{"formula": "CH₃OH* decomposition to CH₂OH* + H* over Ir(211) in the presence of coadsorbed ethylcyclopentadienyl (EtCp) at 1.6 nm⁻²", "case": "cell cross-section 1.82 nm^2", "xc": "harmonic transition-state theory on r²SCAN+rVV10//rev-vdW-DF2", "remark": "the same calculation in rev-vdW-DF2 missed its lab check on clean surfaces' barriers; the barrier may be too high, as the path starts above the reactants' lowest state", "log10 of the forward rate constant in s⁻¹ (200 °C)": 9.1, "log10 of the forward rate constant in s⁻¹ (300 °C)": 9.7, "log10 of the forward rate constant in s⁻¹ (400 °C)": 10.1, "log10 of the backward rate constant in s⁻¹ (300 °C, per site at unit coverages)": 1.9}
{"formula": "zinc-blende indium(III) phosphide", "case": "nitrogen on the phosphorus site adjacent to an interstitial hydrogen atom, charge +1, atom: P with 4 In at 2.49 to 2.60 Å, 3.8 Å from the defect", "xc": "PBEsol ΔSCF on r²SCAN geometries", "remark": "such values missed their lab check, which had only other elements; one k-point can split like atoms by about 0.3 eV", "core-level P 2p binding-energy shift (relative to the perfect crystal) [eV]": 0.39}
{"formula": "tetragonal (P42/nmc) HfO2 with Lu on 6.25% of the cation sites and compensating vacancies on 1.56% of the O sites", "case": "clamped to the polar phase's (111) plane at +2% biaxial strain, in its own lowest orientation, one quasi-random Hf30Lu2O63 cell", "xc": "PBEsol", "remark": "not checked against measurements; the tetragonal cell is distorted, and is tetragonal only on average", "calculated band gap (counting any defect levels) [eV]": 4.23}
{"formula": "CoTi", "sg": "Pm-3m", "case": "interstitial C, most stable site, C next to 2 Co and 4 Ti", "xc": "r2SCAN", "remark": "run without spin, though r2SCAN and PBEsol would make the crystal ferromagnetic", "Bader charge of C [e]": -1.64, "Bader volume of C [Å³]": 10.1}
{"formula": "a-In–Ga–Zn–O with cation ratio In:Ga:Zn = 2:1:1", "case": "In atom (bonded to 6 O; 3.05 Å from the defect) at interstitial H (charge -1; as a hydroxyl; nearest metals Ga at 2.2 Å, Zn at 2.3 Å, In at 2.4 Å, In at 3.0 Å and In at 3.0 Å)", "xc": "r2SCAN", "remark": "such values missed their lab check, which had only other elements; a learned potential made the glass; it may ionize in a larger cell; metals trap two of the electrons, and in HSE06 such forms are almost never as stable as charge +1", "quadrupole coupling C_Q of ¹¹⁵In [MHz]": -141, "field-gradient asymmetry η": 0.81}
{"formula": "4H-silicon carbide", "case": "fluorine on the carbon site adjacent to a vacancy on the carbon sublattice, on two quasi-cubic C lattice sites, total spin moment 0 μB in the +3 charge state and 1 μB in the +2 charge state, a metastable rather than ground state in the +3 charge state", "xc": "r²SCAN + one-dimensional multiphonon theory with HSE06 coupling", "remark": "from an extrapolated curve; other routes probably dominate; such values missed their lab check badly, and real capture can be far faster", "direct multiphonon capture cross-section at 300 K (electron capture at charge +3) [cm²]": 1e-21}
{"formula": "(101) face of alpha-cristobalite SiO₂ carrying 4.9 hydroxyls per square nanometre as single silanols", "case": "Si atom (in C2H7O3Si; bonded to O and 2 C, and to O of the surface) of the adsorbed product of the step O-SiHMe2* + O3 → O-SiMe2(OOOH)* (earlier: SiH2Me2 binds at O-H and loses H as H2), at a coverage of 0.61/nm²", "xc": "PBEsol ΔSCF on r²SCAN+rVV10 geometries", "remark": "its lab check passed, but had no case like this; the product may have lower forms", "core-level Si 2p3/2 binding energy (from the vacuum level of the adsorbate-free surface, calibrated to one measured line) [eV]": 107.02, "core-level Si 2p3/2 binding-energy shift (relative to the substrate's own line) [eV]": -1.38}
{"formula": "a single Mn adatom at an A step (with a square microfacet) of Os(0001)", "xc": "r²SCAN+rVV10", "remark": "this method missed its lab check on metal adatoms", "adsorption energy at the step's foot, from the free atom (negative if bound) [eV]": -4.813}
{"formula": "clean, distorted cubic TaN(100) surface", "case": "F atom (bonded to Ta of the surface; F-surface Ta 1.88 Å) of reacted hexafluorobutadiene (split into C4F2 (on N and Ta) and 4 × F (on Ta)), at a coverage of 0.65/nm²", "xc": "r²SCAN ΔSCF on r²SCAN+rVV10 geometries", "remark": "not checked against measurements; the thin slab distorts; the surface is metastable, as it has a lower form; the slab is probably too thin, so it may be 0.4 eV off; other products may be lower", "core-level F 1s binding-energy shift (relative to F bonded to C in gaseous C4F6, F-C 1.31 Å, after adding the adsorbate-free surface's work function) [eV]": -6.85, "initial-state part of the F 1s shift (relative to F bonded to C in gaseous C4F6, F-C 1.31 Å, after adding the adsorbate-free surface's work function) [eV]": -3.49, "final-state (screening) part of the F 1s shift (relative to F bonded to C in gaseous C4F6, F-C 1.31 Å, after adding the adsorbate-free surface's work function) [eV]": -3.36}
{"formula": "ferroelectric orthorhombic hafnia", "case": "carbon on the oxygen site adjacent to zirconium on the hafnium site, charge +1, spin 1/2, on the O site with 4 Hf at a mean 2.18 Å, about C1 symmetry, nucleus: O with 3 Hf at 2.04 to 2.15 Å, 2.72 Å from the atom with the most spin", "xc": "HSE06", "remark": "the electron may be partly the host's own", "net p spin on the atom (in its PAW sphere) [electrons]": 0.025}
{"formula": "β-phase Si₃N₄ (0001) surface with areal densities of 6.0 NH₂/nm² and 6.0 NH/nm²", "case": "band of the N-H stretch of hydrogen-bonded NH2 bonded to Si (the lower in wavenumber of 2 such; one mode per cell) at the reacting site after the step N-Hf(NH2)(NMe2)2* + NH3 → N-Hf(NH2)2(NMe2)* + HNMe2 (earlier: Hf(NMe2)4 binds at N-H and loses NMe2 as HNMe2, then NH3 replaces the grafted group's NMe2 with NH2, releasing HNMe2), supercell cross-section 1.5 nm²", "xc": "r²SCAN+rVV10", "remark": "such values missed their lab check in r2SCAN+rVV10; the product may have lower forms; rough for a hydrogen-bonded group", "anharmonic wavenumber (Morse estimate) [cm-1]": 3181}
{"formula": "gas-phase ligand exchange between MoH₃Cl₂ and AlH₃ to form MoH₄Cl and AlH₂Cl", "xc": "collision-limit rate theory on r²SCAN-D4//ωB97X-D3(BJ)", "remark": "not checked against measurements; no saddle was found, and the real rate may be far lower; the pair may lose H2 instead; one step's saddle wasn't found in DFT; the pair may be trapped as a complex", "log10 of an upper bound on the rate constant in cm³ molecule⁻¹ s⁻¹ (100 °C, high-pressure limit)": -9.4, "log10 of an upper bound on the rate constant in cm³ molecule⁻¹ s⁻¹ (200 °C, high-pressure limit)": -9.3, "log10 of an upper bound on the rate constant in cm³ molecule⁻¹ s⁻¹ (300 °C, high-pressure limit)": -9.3, "log10 of an upper bound on the rate constant in cm³ molecule⁻¹ s⁻¹ (400 °C, high-pressure limit)": -9.3}